Computed values

reduced-density amorphous InGaZnO4 (ρ = 5.53 g cm⁻³), O atom (bonded to 2 In and 1 Ga; 3.95 Å from the defect) at an O vacancy (charge 0; the missing O was bonded to 3 In and 1 Zn; nearest metals In at 1.7 Å, Zn at 2.0 Å, In at 2.5 Å, In at 2.9 Å and In at 2.9 Å)
functional: r2SCAN meta-GGA
remark: such values missed their lab check; a learned potential made the glass
¹⁷O quadrupole coupling constant (C_Q): 4.98 MHz
asymmetry parameter of the nuclear quadrupole interaction: 0.18